[r²SCAN+rVV10] monoclinic Bi1 S6 Sb3 (P21/m): density = 5.10 g/cm³, energy above competing phases = 22 meV/atom, cohesive energy = 3.27 eV/atom
[r²SCAN+rVV10] suolunite (Ca2Si2O5(OH)2·H2O): density = 2.76 g/cm³, energy above competing phases = -5 meV/atom, cohesive energy = 5.37 eV/atom [measured: density = 2.683 g/cm³ (suolunite)]